Computed values

[r2SCAN] monoclinic Na₂InReO₆ (space group #14): K0 = 116 GPa
[PBEsol] Sr7Ag3 (space group P63mc): fully quasi-harmonic average linear thermal expansivity at room temperature using the PBEsol functional = 21.5 ppm/°C, magnitude ratio of negative to positive mode contributions to the CTE at room temperature (PBEsol) = 0.0 %, adiabatic dT/dP at room temperature (DFT-PBEsol) = 16.3 K/GPa
[r2SCAN] monoclinic Cs₂CdTiSe₄ (space group #15): ρ = 4.37 g/cm^3, energy above the lowest-energy combination of other phases = 34 meV per atom, cohesion energy = 3.46 eV per atom
[r2SCAN+rVV10] TlSbS2 (space group R-3m): ρ = 6.36 g/cm^3, energy above the lowest-energy combination of other phases = 45 meV per atom, cohesion energy = 3.20 eV per atom; vs lab value: TlSbS2 (weissbergite, P-1): density = 5.79 g/cm³
[r2SCAN, quasi-harmonic to first order] tetragonal CaGeN₂ (space group #122): average linear CTE at room temperature (r2SCAN) = 8.9 ppm/°C, r2SCAN Grüneisen parameter γ at room temperature = 1.25, thermal pressure coefficient αK_T at room temperature calculated with r²SCAN = 2.91 MPa/K, linear thermal expansion coefficient along the a axis at room temperature (r2SCAN) = -1.7 ppm/°C, linear thermal expansion coefficient along the b axis at room temperature (r2SCAN) = -1.7 ppm/°C, r²SCAN linear thermal expansion coefficient αc at room temperature = 30.1 ppm/°C
[r2SCAN] pyrite-type RuTe₂: ρ = 8.85 g/cm^3, energy above the lowest-energy combination of other phases = 11 meV per atom, cohesion energy = 4.00 eV per atom; vs lab value: density = 9.066 g/cm³ (pyrite)
[HSE06] monoclinic Na₂SrIn₂O₅ (space group #8): computed band gap Eg = 3.5 eV
[r2SCAN+rVV10] monoclinic Sr₂NbN₃ (space group #15): ρ = 4.91 g/cm^3, energy above the lowest-energy combination of other phases = -189 meV per atom, cohesion energy = 5.52 eV per atom
[r2SCAN] triclinic Rb₅Na₇Lu₄F₂₄ (space group #1): magnetization M = 0.0 Bohr magnetons per atom
[PBEsol] orthorhombic Mg₃Pd₃GeSb₂ (space group #44): cell volume per atom = 20 Å^3/atom
[r2SCAN] tetragonal ZrZn₂Al (space group #123): magnetization M = 0.0 Bohr magnetons per atom
[PBEsol] orthorhombic CsKS (space group #62): formation energy per atom = -1.1 eV per atom